YIn3O6 (Pm) by SevenNet-0 (machine-learned potential) → formation energy from the elements -2.00 eV atom⁻¹
Sc5GaN6 (C2/m) by PBE → formation energy from the elements -1.57 eV atom⁻¹
Zn3S2Se (Imm2) by MACE-MPA-0 (machine-learned potential) → formation energy from the elements -0.78 eV atom⁻¹
PtPdSe2S2 (P-1) by LDA (remark: doubtful: it includes the strain energy of another functional's geometry) → formation energy from the elements -0.32 eV atom⁻¹
ordered PbSi1.5Ge0.5 (P-6m2) by PBEsol (remark: doubtful: it includes the strain energy of another functional's geometry) → formation energy from the elements 0.36 eV atom⁻¹
IrRhPt2O8 (Immm) by MACE-MPA-0 (machine-learned potential) → formation energy from the elements -0.78 eV atom⁻¹
Sc2YInO6 (R3) by r2SCAN → formation energy from the elements -3.31 eV atom⁻¹
ScInAl2O6 (Imm2) by LAK (remark: doubtful: it includes the strain energy of another functional's geometry) → formation energy from the elements -3.04 eV atom⁻¹
C40 NbSi2 (P6222) by PBEsol → formation energy from the elements -0.66 eV atom⁻¹ [expt.: formation enthalpy = -32.1 kcal/mol (298 K)]
TiIrSi2 (P21/m) by PBE (remark: doubtful: it includes the strain energy of another functional's geometry) → formation energy from the elements -0.61 eV atom⁻¹
SrAuSi3 (I4mm) by PBE → formation energy from the elements -0.37 eV atom⁻¹
ordered Zr0.5Ti0.5Si (P21/m) by PET-OMAD-S (machine-learned potential) → formation energy from the elements -0.91 eV atom⁻¹
WTiC2 (R-3m) by PBE → formation energy from the elements -0.48 eV atom⁻¹
Ta2B (Pbcn) by PBEsol → formation energy from the elements -0.30 eV atom⁻¹
TaW3C4 (Pm-3m) by LDA (remark: doubtful: it includes the strain energy of another functional's geometry) → formation energy from the elements -0.05 eV atom⁻¹
ordered Sc0.25In0.25Al0.5N (P3m1) by PET-OMat-S+D3(BJ) (machine-learned potential) → formation energy from the elements -1.13 eV atom⁻¹
LaY3Al4O12 (Im-3m) by PBE → formation energy from the elements -3.19 eV atom⁻¹
MoPI (P63mc), sheet, 1-layer by LDA (remark: doubtful: it includes the strain energy of another functional's geometry) → formation energy from the elements -0.02 eV atom⁻¹
zinc-blende CdSe (F-43m) by PBE+D4 → formation energy from the elements -0.59 eV atom⁻¹ [expt.: CdSe (P63mc): formation enthalpy = -136.4 kJ/mol]
ordered Zr0.75Ti0.25Se2 (Pmm2), sheet, 1-layer by PBE+D3(BJ) → formation energy from the elements -1.05 eV atom⁻¹
Cu5NiAl2 (Pn-3m) by PET-OMat-S (machine-learned potential) → formation energy from the elements -0.22 eV atom⁻¹
ScGeBiTe4 (R3m), sheet, 1-layer by rev-vdW-DF2 → formation energy from the elements -0.49 eV atom⁻¹
ordered InAl0.75Ga0.25O3 (R3) by PBE → formation energy from the elements -2.06 eV atom⁻¹
InBP2 (R3m) by r2SCAN (remark: doubtful: it includes the strain energy of another functional's geometry) → formation energy from the elements 0.07 eV atom⁻¹